Simulation summary

Crystal, Space group, Theory, Remark, E_f [eV per atom]
YRh3Si2, P6/mmm, PET-OMat-S (machine-learned potential), -, -1.0
YNbIr2Sb2, Pmn21, r2SCAN, -, -0.9
Co3Ni5, P4/mmm, LDA, -, 0.0
InSnSb, F-43m, vdW-DF-cx, -, 0.2
Sc2Ir3PdSi4, P-4m2, r2SCAN, -, -1.0
BaSF6, C2, r2SCAN, doubtful: it includes the strain energy of another functional's geometry, -2.5
MgTaAu6, P4/mmm, OFR2, -, -0.1
YNi4GaAl2, R-3m, HSE06, -, -0.6
BeHgMgS3, Imm2, LDA, doubtful: it includes the strain energy of another functional's geometry, -0.9
KClF6, R-3m, LDA, -, -1.5
SrCo2Ga2, Fddd, LDA, doubtful: it includes the strain energy of another functional's geometry, -0.3
Ca2UAs2O10, C2/m, PBEsol, -, -2.3
VPb, P213, PET-OMat-S (machine-learned potential), -, 0.6
SrCd2Au2Al2, R-3m, rev-vdW-DF2, -, -0.4
Ba2SrCaP2O, Cmcm, HSE06, -, -1.7
Sn3Ge7Pb2, Cm, PET-OMAD-S (machine-learned potential), -, 0.1
Cd5Pb3S7Te, Cm, PBEsol, -, -0.5
ScSnO, P4/nmm, r2SCAN, -, -2.2
BaIn4Bi2, C2/m, PET-OMAD-S (machine-learned potential), doubtful: it relaxed to a cell whose proportions differ from the given one's by over 8%, -0.3
MgCdSe2, P3m1, PBEsol, -, -0.9
Sr2Pt4Si3, I-4m2, OFR2, doubtful: it includes the strain energy of another functional's geometry, -0.9
In2VCl5Br, I4mm, r2SCAN, -, -1.2
Hf4MgN2Te, P-6m2, PBEsol, -, -1.1
HfSnMgN, Cmcm, rVV10, -, -0.2